Computed values

- gaseous TiBr: ωB97M-V//PBE0-D3(BJ) spin multiplicity 2S+1 of the electronic ground state 4
- tantalum metal (space group Im-3m, No. 229), Li on Ta's site at the top of the slip by 1/2[1-11] on (110): RPBE on r2SCAN geometries (remark: not checked against measurements) ΔE_seg (site adjacent to the fault plane, nearest position, negative = segregation favored) -0.194 eV
- polar orthorhombic (Pca21) Hf₀.₅Zr₀.₅O₂ with Mn on 9.38% of the cation sites and compensating vacancies on 4.69% of the O sites, cell and ions relaxed to zero stress, single Zr₁₅Hf₁₄Mn₃O₆₁ SQS cell, single-domain state, 1 along the long axis, 3 along P measured from the fluorite phase: PBEsol (remark: not checked against measurements) e33 piezoelectric coefficient -1.05 C/m², e31 piezoelectric coefficient -0.24 C/m², e32 piezoelectric coefficient -1.12 C/m², e15 piezoelectric coefficient 0.10 C/m², e24 piezoelectric coefficient 0.84 C/m²
- a Si dangling bond (backed by two O and one Si) with added F near the interface of SiO2 on Si(111), 1.4 Å into the amorphous SiO2 from interface 1: HSE06 (remark: one site in one model; shallow levels aren't counted; a lower structure may be missing) q for all EF within the Si band gap 0.00 e
- SiI2N(CH3)2 adsorbed on Si-terminated hexagonal MoSi2(10-11): optB88-vdW//rev-vdW-DF2 (remark: the same calculation in rev-vdW-DF2 missed its lab check) formation energy w.r.t. CH₄(g), NH₃(g), SiH₄(g), HI(g) and H₂(g) -1.62 eV
- clean (010)-oriented NiSi surface (Pnma convention, b shorter than a and c), C atom (bonded to 3 H and C) of intact adsorbed Pt(MeCp)Me3, areal coverage of 0.89 per square nanometer: r2SCAN+rVV10 (remark: the thin slab distorts; the surface is metastable, as it has a lower form; partly dissociated, with a bond stretched by over 18%; at best metastable, as a reacted form is lower) interatomic distance between bonded C and H atoms 1.09 Å, length of the C–C bond 1.49 Å, height above the topmost non-hydrogen atom of the adsorbate-free surface 4.0 Å
- InGaZnO₄ (amorphous, low density, 4.75 g/cm³), O atom (bonded to 1 In, 1 Ga and 1 Zn; 3.91 Å from the defect) at an O vacancy holding one H (charge -1; as H on metal; the missing O was bonded to 1 In, 2 Ga and 1 Zn; nearest metals Ga at 1.9 Å, Ga at 2.2 Å, In at 2.3 Å, Ga at 2.9 Å and Zn at 3.0 Å): r2SCAN (remark: not checked against measurements; a learned potential made the glass; metals trap two of the electrons, and in HSE06 such forms are almost never as stable as charge +1; without the cell's charged background, about 0.2 eV higher per unit of positive charge; with the core hole its sign may differ) initial-state O 1s core-level binding energy shift relative to the O average in the defect-free film -0.17 eV, O 1s binding energy shift in the initial-state approximation, relative to the same atom without the defect -0.05 eV
- hexagonal GdAlO₃ with 4H stacking, under stress-free conditions: r2SCAN+rVV10 (remark: not checked against measurements; the 4H hexagonal cell's phonons weren't tested) excess energy over the perovskite form 574.8 meV per formula unit
- hydrolytic cleavage of the Si-C bond in aqueous Si(OH)₃-CH₃ (a cluster representing a low-k OSG dielectric), pure water, 3 explicit water molecules added, via the associative pathway: DLPNO-CCSD(T)/CBS//B3LYP-D4 plus ωB97M-V/SMD solvation (remark: this method missed its lab check) free energy of the pre-reaction complex with respect to the isolated reactants at 25 °C 14.8 kJ/mol, ΔGIM relative to the sum of the isolated reactants (adduct intermediate, T = 25 °C) 121.7 kJ/mol, ΔG‡(TS2) with respect to the separated reactants for Si–C scission with H transfer at 25 °C 220.0 kJ/mol, Gibbs energy ΔG of the post-reactive complex relative to the reactants at infinite separation (25 °C) -75.9 kJ/mol
- Ge–Ge bond oxidation in GeH₂F-GeH₃ (a germanium cluster model) by H₂O₂ in aqueous solution, 3 additional explicit water molecules, 1 M etchant, stepwise oxidation: ωB97M-V/SMD//B3LYP-D4 (remark: this method missed its lab check; in ωB97M-V/SMD it lies below a neighboring minimum, so is no barrier from that side) ΔG‡(TS1) relative to separated reactants (Ge–O formation + 2 H transfers, 25 °C) 69.3 kJ/mol
- wurtzite AlN(0001) thin-film capacitor with its top and bottom Cu(111) electrodes shorted together, idealized single-domain stack with sharp interfaces, film of 8 cation planes, its in-plane lattice imposed on cubic close-packed Cu: RPBE on r2SCAN+rVV10 geometries (remark: the same calculation in HSE06 missed its lab check) Schottky barrier for electrons ΦBn (P away from the contact) 2.75 eV, electron barrier Φe at the interface with positive bound polarization charge 2.40 eV, depth of the valence-band maximum below the electrode Fermi level (P away from the interface) 1.58 eV, EF − EV at the interface that the polarisation points towards 1.93 eV
- amorphous phase of In-Ga-Zn-O with 4:2:3 cation stoichiometry, In atom (bonded to 5 O; 3.92 Å from the defect) at an O vacancy holding one H (charge -1; as H on metal; the missing O was bonded to 1 In, 1 Ga and 1 Zn; nearest metals Ga at 1.4 Å, In at 1.8 Å, Zn at 2.2 Å, In at 3.2 Å and Zn at 3.3 Å): LAK on r2SCAN geometries (remark: such values missed their lab check, which had only other elements; a learned potential made the glass; it may ionize in a larger cell; metals trap two of the electrons, and in HSE06 such forms are almost never as stable as charge +1) C_Q(¹¹⁵In) -185 MHz
- gaseous TiCl(OH), name: chloro(hydroxo)titanium: B2GP-PLYP-D3(BJ)//ωB97X-D3(BJ) (remark: not checked against measurements) IP_vert 7.68 eV, adiabatic ionization energy 7.44 eV
- gas-phase reaction Al(CH3CH(CH3)O)(CH3)2 + Si(OCH3)(OSiH3)3 → Al(OSi(OSiH3)3)(CH3)2 + CH3CH(CH3)OCH3, second reactant: a molecular model of a methoxy group; surface modeled: silica: transition-state theory with Eckart tunneling on PBE0-D3(BJ)//ωB97X-D3(BJ) (remark: not checked against measurements) log10 k at 100 °C (high-pressure limit, k in cm³ molecule⁻¹ s⁻¹) -35.6, log10 k at 200 °C (high-pressure limit, k in cm³ molecule⁻¹ s⁻¹) -31.9, log10 k at 300 °C (high-pressure limit, k in cm³ molecule⁻¹ s⁻¹) -29.4, log10 k at 400 °C (high-pressure limit, k in cm³ molecule⁻¹ s⁻¹) -27.6
- gas-phase dissociation WF5(OEt)⁻ → WF4(OEt) + F⁻: ωB97M-V//ωB97X-D3(BJ) (remark: not checked against measurements) E_diss at 0 K 4.07 eV
- the gas-phase addition MoO2Cl2 + HCl → MoO(OH)Cl3: ωB97M-V//ωB97X-D3(BJ) κ_Eck at 100 °C for the highest-lying TS 1.8, κ_Eck at 200 °C for the highest-lying TS 1.4, κ_Eck at 300 °C for the highest-lying TS 1.3, κ_Eck at 400 °C for the highest-lying TS 1.2